Compound, System, Functional, Remark, log10[k(25 °C)/s⁻¹] for crossing the barrier, log10[k(250 °C)/s⁻¹] for crossing the barrier, log10[k(600 °C)/s⁻¹] for crossing the barrier
clean Si(100)-p(2×2) with buckled dimers, "etch step (*Si)2(*SiF)SiF → (*Si)2SiF2 + *Si (F moving from its neighbour; once the site has reacted with 1 F2), 1.18 nm^2 surface supercell", transition-state theory on r2SCAN+rVV10, this method missed its lab check on barriers, -19.2, -5.3, 2.1